the reaction (CH3)2NNH2* → N(CH3)2* + NH2* on Ir(111) precovered with 7.8 NH per nm², 1.03 nm² cell; rev-vdW-DF2 (remark: the layer has a lower arrangement that the search missed); breaking N–N bond length in the transition state 1.77 angstrom; absolute value of the transition-state imaginary frequency, frozen slab 405 cm-1; q$_{Bader}$(ads) at the TS 0.02 e; zero-point energy correction to the forward activation energy -0.03 eV